Formula  Space group  Case  Functional  Remark  Isotropic ¹¹⁹Sn hyperfine coupling constant A_iso [MHz]  Anisotropic ¹¹⁹Sn hyperfine coupling constant b (A∥ = a + 2b) [MHz]
rutile tin(IV) oxide  #136  Au_Sn defect, charge -1, spin 1, about D2h symmetry, nucleus: Sn with 6 O at 2.02 to 2.07 Å, 3.72 Å from the atom with the most spin, mean of 4 alike  r2SCAN on HSE06 geometries  the ground state is unsure; the isotropic part lacks core polarization  -31.1  -2.76